Calculations on Pt₇I₈Br₆ (Cmce, orthorhombic) with r²SCAN yield a Young's modulus of elasticity of 7 GPa. Calculations on Sc₄NbV₃Ir₈Sb₈ (P4̄, tetragonal) with r²SCAN yield a Young's modulus of elasticity of 181 GPa. With r²SCAN, we obtain for Sc₁₇CO₆N₁₀ (C2/m, monoclinic) a Young's modulus of elasticity of 371 GPa. Calculations on BaSe₂ (C2/c, monoclinic) with r2SCAN+rVV10 yield a Young's modulus of elasticity of 34 GPa. Calculations on Cu₃As (Pmmn, orthorhombic) with r²SCAN yield a Young's modulus of elasticity of 89 GPa. With r2SCAN+rVV10, we obtain for LiIn3GaP3TeS (Imm2) a Young's modulus of elasticity of 64 GPa. With r2SCAN+rVV10, we obtain for GaAlGeSiAs₂ (P6₃mc, hexagonal) a Young's modulus of elasticity of 126 GPa. Calculations on Mo8O15N (P1) with r²SCAN yield a Young's modulus of elasticity of 338 GPa.